MoOF4 adsorbed on a full inhibitor layer of aniline (bound by aniline → C6H6N* + ½ H2; 2.7 per nm²), less one molecule per cell, on clean W(110) surface (slab cell with a surface area of 1.48 nm²) was studied in optB88-vdW//r²SCAN+rVV10 (remark: not checked against measurements), where its molecular adsorption energy, E(surface + molecule) − E(surface) − E(molecule) equals -3.98 eV. Within transition-state theory on rev-vdW-DF2//r²SCAN+rVV10, the reaction [CH3S]* + Mo(CO)6 → [CH3S]Mo(CO)5* + CO at a full inhibitor layer of methanethiol (bound by MeSH → CH3S* + ½ H2; 6.2 per nm²) on clean TiN(100) (1.78 nm² supercell, gas pressure 10 Pa) (remark: not checked against measurements; from a constrained structure, not a true saddle; with estimated vibrations) is found to have a log10 of the net rate per site in s⁻¹ at 150 °C, ignoring competing reactions of -17.9, a log10 of the net rate per site in s⁻¹ at 250 °C, ignoring competing reactions of -14.9 and a log10 of the net rate per site in s⁻¹ at 350 °C, ignoring competing reactions of -12.8. The reaction Hf(MeCp)2Me(OMe) → Hf(MeCp)2(OMe)* + Me* (Hf(MeCp)2Me(OMe) = methoxo(methyl)bis(methylcyclopentadienyl)hafnium) on HfO2 (amorphous, 6.7 surface F per nm²) (slab cell with a surface area of 1.19 nm²) was studied in rev-vdW-DF2//r²SCAN+rVV10 (remark: r2SCAN+rVV10 missed its lab check on barriers; a lower path may exist; crowded by its periodic images; one patch of a glass that a learned potential made; the slab has a lower form), where its activation energy E_a referenced to the adsorbed state equals 0.96 eV and its apparent activation energy relative to the separated reactants equals -0.62 eV. The reaction Cu(hfac)2 → Cu(hfac)* + hfac* (Cu(hfac)2 = bis(hexafluoroacetylacetonato)copper) at a full inhibitor layer of aniline (bound by aniline → C6H6N* + ½ H2; 5.4 per nm²) on clean Cu(111) surface (slab cell with a surface area of 1.48 nm²) was studied in rev-vdW-DF2//r²SCAN+rVV10 (remark: not checked against measurements; a lower path may exist; an inhibitor lifts off the surface, over an unknown barrier; from a constrained structure, not a true saddle; includes a rearrangement of the surface; the inhibitors move aside, over an unknown barrier), where its apparent activation energy relative to the separated reactants equals 5.94 eV and its transition-state energy difference between the inhibited and uninhibited surfaces (inhibited − uninhibited, each at its best site) equals 7.27 eV. Within rev-vdW-DF2//r²SCAN+rVV10, the reaction Co(CO)3(NO) → Co(CO)2(NO)* + CO* at a full inhibitor layer of (dimethylamino)trimethylsilane (bound by SiMe3(NMe2) → SiC5H14N* + ½ H2; 1.9 per nm²), less one molecule per cell, on clean Ru(0001) surface (slab cell with a surface area of 1.57 nm²) (remark: not checked against measurements) is found to have a reaction energy from the separated reactants to the adsorbed products of -3.76 eV. Within ωB97M-V//r²SCAN+rVV10, the reaction Ru(PhEt)(Et-chd) → RuC16H22(H)* (in which its Ru-C bond parts, with what it took from the surface in brackets; Ru(PhEt)(Et-chd) = (1-ethyl-1,4-cyclohexadiene)(ethylbenzene)ruthenium) on (101) surface of α-cristobalite SiO2 with 4.9 Si–H bonds per nm² (slab cell with a surface area of 1.63 nm²) (remark: r2SCAN+rVV10 missed its lab check on barriers; a lower path may exist) is found to have an activation energy E_a referenced to the adsorbed state of 1.88 eV and an apparent activation energy relative to the separated reactants of 1.12 eV. Within transition-state theory on r²SCAN+rVV10, the reaction Ta(NtBu)(NMe2)3 → Ta(NtBu)(NMe2)2* + NMe2* (Ta(NtBu)(NMe2)3 = (tert-butylimido)tris(dimethylamido)tantalum) at a full inhibitor layer of butanethiol (bound by BuSH → C4H9S* + ½ H2; 5.9 per nm²) on clean Mo(110) surface (1.54 nm² supercell, gas pressure 10 Pa) (remark: not checked against measurements; from a constrained structure, not a true saddle; with estimated vibrations) is found to have a log10(A / s⁻¹) for the reaction from the adsorbed state at 250 °C of 9.7 and a base-10 logarithm of the unimolecular rate constant from the adsorbed state in s⁻¹ at 250 °C of -68.2. The reaction O-H* + GaCl3 → O-GaCl2* + HCl at a full inhibitor layer of aniline (bound by aniline + OH* → C6H6N* + H2O; 4.5 per nm²) on a-Al2O3 with an OH site density of 7.2 sites/nm² (1.11 nm² supercell, gas pressure 10 Pa) was studied in transition-state theory on optB88-vdW//r²SCAN+rVV10 (remark: not checked against measurements; from a constrained structure, not a true saddle; one patch of a glass that a learned potential made; the slab has a lower form; the top may be a constrained point on the way into the layer; with estimated vibrations), where its base-10 logarithm of the unimolecular rate constant from the adsorbed state in s⁻¹ at 250 °C equals -2.6, its lg(k_rev/s⁻¹), T = 250 °C equals 2.2 and its log10 of the reaction probability at 250 °C equals -16.4.